crystal; symmetry; case; theory; ionization potential [eV]; experiment
orthorhombic Sr2Ga2O5; Pbca, No. 61; (100) facet; r²SCAN; 4.87; -
InSbS3; Cmc21; (010) surface; r²SCAN+rVV10; 5.65; -
monoclinic manganese metasilicate; C2/c, No. 15; (110) facet; r²SCAN+U; 6.12; -
trigonal BaNi2F6; P-31m, No. 162; (10-11) facet; r²SCAN+U; 7.10; -
PbY2Te4; P2/m; (001) surface; r²SCAN; 4.59; -
orthorhombic Cu2CdGeSe2S2; Pmn2_1, No. 31; (010) facet; r²SCAN; 5.15; -
orthorhombic Sr2AuN; Cmcm, No. 63; (001) facet; r²SCAN; 2.91; -
orthorhombic C8N2F4; P2_12_12_1, No. 19; (010) facet; r²SCAN+rVV10; 7.64; -
orthorhombic ZnBe2Te3; Imm2, No. 44; (100) facet; r²SCAN+rVV10; 5.49; -
CaSnCl4; C2/m; (100) surface; r²SCAN; 6.91; -
CsCl-type cesium bromide; -; (110) facet; r²SCAN; 5.45; CsBr (Pm-3m): ionisation energy 7.29 eV (photoelectric threshold)
orthorhombic Ba4N2Cl5; Immm, No. 71; (011) facet; r²SCAN+rVV10; 4.34; -
BaTi2O5; Cmcm; (010) surface; r²SCAN; 5.89; -
tetragonal ZnGa2GeN4; I-42m, No. 121; (102) facet; r²SCAN; 5.56; -
orthorhombic germanium(II) oxide; P2_12_12_1, No. 19; (010) facet; r²SCAN; 5.56; -
Y2Mn2O7; Fd-3m; (211) surface; r²SCAN; 5.20; -
orthorhombic ruthenium tetracarbonyl; Ibam, No. 72; (010) facet; r²SCAN+rVV10; 5.74; -
triclinic Gd3CuO6; P-1, No. 2; (1-10) facet; r²SCAN; 5.89; -
monoclinic InSb2Se; C2/m, No. 12; (20-1) facet; r²SCAN+rVV10; 4.92; -
cubic YBi3O6; Ia-3, No. 206; (111) facet; r²SCAN; 5.06; -
RbMg4P3; R-3m; (0001) surface; r²SCAN+rVV10; 1.54; -
monoclinic Ge5Te6; C2/m, No. 12; (010) facet; r²SCAN; 4.62; -
monoclinic HgTeSe2; C2/m, No. 12; (100) facet; r²SCAN+rVV10; 5.28; -
tetragonal CuInSnSe4; I-4, No. 82; (100) facet; r²SCAN+rVV10; 5.66; -